crystal; space group; system; method; remark; O 1s initial-state CLS (binding-energy scale, perfect-crystal reference) of one atom at a distance of 4.1 Å from the defect centre [eV]; O 1s initial-state CLS (binding-energy scale, perfect-crystal reference) of one atom at a distance of 5.5 Å from the defect centre [eV]
monoclinic HfO2; P21/c; S on O's site next to a vacancy of O, charge +2, on the O site with 3 Hf at 2.04 to 2.14 Å; r²SCAN; such values missed their lab check; 0.60; 0.60